At the PET-OMat-S (machine-learned potential) level, Ca4InBi [P4mm] shows a volume of 34.3 Å³/atom. According to PET-OMat-S (machine-learned potential), Ag₃Cr₃S₂SeTe₃ [Cm, no. 8] has a volume of 22.5 Å³/atom. At the DFT (r2SCAN) level, ordered Na₀.₇₅Li₀.₂₅F [Pm3̄m, no. 221] shows a volume of 11.3 Å³/atom. At the MACE-MPA-0 (machine-learned potential) level, CGeSn₂ [R3m, no. 160] shows a volume of 22.2 Å³/atom. According to PBEsol+D3(BJ), CsK [P4/mmm] has a volume of 80.9 Å³/atom. According to PET-OMat-S (machine-learned potential), Al₂AsIn₃Sb₄ [R3m, no. 160] has a volume of 32.5 Å³/atom. At the PBE+D3(BJ) level, ordered SnS₁.₅Se₀.₅ [Cm, no. 8] shows a volume of 23.4 Å³/atom. At the DFT (LDA) level, CdGa₄MgO₈ [F4̄3m, no. 216] shows a volume of 10.8 Å³/atom. At the MACE-MPA-0 (machine-learned potential) level, CdO₆Zn₅ [R3, no. 146] shows a volume of 13.1 Å³/atom. At the DFT-PBE level, AsGaInP [Cm, no. 8] shows a volume of 25.0 Å³/atom. At the PBE+U level, Hf2TiSnO8 [P2] shows a volume of 13.9 Å³/atom. At the DFT-PBEsol level, ordered Mg₀.₂₅Zn₀.₇₅O [Cm, no. 8] shows a volume of 11.9 Å³/atom.